DFT results

Task: estimate the r2SCAN+rVV10, quasi-harmonic to first order result for alpha-SnO in P4/nmm.
Answer: linear thermal expansivity α averaged from 300 K to 1000 K using the r2SCAN meta-GGA 17.9 ppm/°C, thermal pressure coefficient αK_T at 300 K calculated with r²SCAN 1.60 MPa/K, mode-averaged Grüneisen parameter at 300 K calculated with the r²SCAN functional 0.77 and αV/3 at 300 K (r2SCAN) 17.2 ppm/°C